DFT results

tetragonal Ba3CoO5 (I4/mcm, No. 140) was studied in a search for the first decomposition (r2SCAN+U), in part estimated by learned potentials, where its reaction energy for O2 evolution equals 3.45 eV per molecule and its first-stage gravimetric O2 release capacity equals 2.9 %.
YNiZn (Pnma) was studied in PBE, where its enthalpy of formation equals -0.46 eV atom⁻¹.